DFT (r2SCAN) gives an unsaturated bond on a C atom bonded to three Si atoms, close to the interface of SiO₂ on the polar faces of 4H-SiC, model 4 (0.9 Å into the 4H-SiC from interface 2, the C face, (000-1), of 4H-SiC against SiO2) (remark: one site in one model; shallow levels aren't counted) a stable charge with the Fermi level at the VBM of 4H-SiC of 0.00 e and a stable charge with the Fermi level at the CBM of 4H-SiC of -1 e.